Simulation summary

## Ge at the coincidence interface of Cu(111) with two sheets of graphene, substituting on the most open Cu site, one solute atom per 0.66 nm², matched at 12:13 surface cells, rotated by 16.1°, graphene strained by -1.5% and -1.5%
r2SCAN+rVV10 results
remark: not checked against measurements; an idealized interface, with no sites tried inside the graphene
E_seg relative to a substitutional site in bulk Cu (negative if bound): -0.74 eV

## Se-segregated Cu(111)/Ru(0001) coincidence interface, one solute atom per 0.72 nm², matched at 13:12 surface cells, rotated by 16.1°, Ru strained by -2.7% and -2.7%
RPBE results
remark: not checked against measurements; an idealized interface, with no sites tried inside the Ru
impurity segregation energy from substitutional solution in bulk copper, energetically most favourable site (negative if bound): -0.42 eV

## Pb segregant at the coincidence interface between Cu(111) and β-Si3N4(0001), one solute atom per 0.50 nm², matched at 9:1 surface cells, rotated by 0°, Si3N4 strained by -0.3% and -0.3%
PBEsol results
remark: not checked against measurements; an idealized interface, with no sites tried inside the Si3N4
impurity segregation energy from substitutional solution in bulk copper, energetically most favourable site (negative if bound): -0.83 eV

## Ar atom at the Cu/Ta2N coincidence interface with Cu(111) parallel to Ta-terminated trigonal Ta2N(0001), one solute atom per 0.72 nm², matched at 13:9 surface cells, rotated by 13.9°, Ta2N strained by -1.2% and -1.2%
RPBE results
remark: not checked against measurements; an idealized interface, with no sites tried inside the Ta2N
impurity segregation energy from substitutional solution in bulk copper, energetically most favourable site (negative if bound): -0.53 eV

## Zr at the Σ13 (510) symmetric tilt grain boundary about [001] in fcc Cu, substituting on the most compressed Cu site, one solute atom per 0.98 nm²
r2SCAN results
remark: this method missed its lab check
E_seg relative to a substitutional site in bulk Cu (negative if bound): 0.79 eV

## palladium at the coincidence-lattice interface between Cu(111) and the N-terminated (000-1) face of wurtzite-structure AlN, substituting on the most open Cu site, one solute atom per 0.72 nm², matched at 13:9 surface cells, rotated by 13.9°, AlN strained by -2.2% and -2.2%
r2SCAN results
remark: not checked against measurements; an idealized interface, with no sites tried inside the AlN; the cell's two interfaces act on each other across the thin layer
E_seg relative to a substitutional site in bulk Cu (negative if bound): 0.52 eV

## Al at the coincidence interface of Cu(111) with O-terminated α-Al2O3(0001), one solute atom per 0.72 nm², matched at 13:4 surface cells, rotated by 13.9°, Al2O3 strained by -4.2% and -4.2%
PBEsol results
remark: not checked against measurements; an idealized interface, with no sites tried inside the Al2O3; a lower, rearranged form isn't counted; it has slipped into the other material's first layer
impurity segregation energy from substitutional solution in bulk copper, energetically most favourable site (negative if bound): -4.54 eV

## interfacial Ge in the Cu(111)/SiO2(0001) coincidence interface (crystalline SiO2, α-quartz structure, O-terminated), substituting on the most open Cu site, one solute atom per 0.66 nm², matched at 4:1 surface cells, rotated by 0°, SiO2 strained by 2.8% and 2.8%
r2SCAN results
remark: not checked against measurements; an idealized interface, with no sites tried inside the SiO2
E_seg relative to a substitutional site in bulk Cu (negative if bound): -0.30 eV